Simulation summary

HSE06 hybrid DFT predicts that an O vacancy defect complexed with an O vacancy defect in α-quartz O2Si (total spin moment of 0 μB in the +2 charge state and 1 μB in the +1 charge state) (remark: one charge is never the lowest (negative U); an unsure charge correction; the carrier changes its orbital on the way; such barriers missed their lab check, and real ones can be far lower) has a hole capture barrier Eb (classical, CCD, initial charge state q = +1) of 0.90 eV and a Marcus barrier for hole capture in charge state +1 of 0.51 eV. r2SCAN meta-GGA gives a substitutional Au impurity at the Mg site in periclase (MgO) (total spin moment of 1 μB in the 0 charge state and 0 μB in the -1 charge state) (remark: such barriers missed their lab check, and real ones can be far lower) an Eb,n (classical, CC diagram, q = 0 before capture) of 0.44 eV, a Marcus activation energy for electron capture by the defect in charge state 0 of 0.52 eV and a Marcus barrier for hole capture in charge state -1 of 0.43 eV.